DFT results

When monoclinic Sn4CdHgSe2Te4 (space group C2, #5) is calculated with GGA-PBEsol, the mean separation ⟨d⟩ between mercury and its 6 closest neighbors is 3.060 Å and the mean separation ⟨d⟩ between cadmium and its 6 closest neighbors is 2.979 Å.

We ran GGA-PBEsol on MgHgPb2S2Se2 (space group P2/m) and found that its mean separation ⟨d⟩ between mercury and its 6 closest neighbors is 2.821 Å.